At the DFT (PBEsol) level, the band of the antisymmetric Si-H stretch of SiH3 bonded to Ge (2 modes per cell) at the reacting site after the step SiH3CH3(g) → SiH3* + CH3* (at neighbouring atoms of two dimers in one row (bare Ge and bare Ge)) on Si (001) (2×1 phase, H-capped elsewhere) (2.4 nm² cell) (remark: not checked against measurements; the product may have lower forms) shows an out-of-plane IR intensity per cell of 5.1 km/mol.
At the rev-vdW-DF2 level, the band of the skeletal bend at C bonded to three C and Hf (mixed with the C-C stretch of CH3 bonded to C; 4 modes per cell) at the reacting site after the step O-H* + Hf(MeCp)2Me(OMe) → O-Hf(MeCp)2(OMe)* + CH4 on alpha-cristobalite SiO2 (101) surface carrying 4.9 × 10¹⁴ single silanols/cm² (1.6 nm² cell) (remark: not checked against measurements; the product may have lower forms) shows an out-of-plane IR intensity per cell of 0.8 km/mol.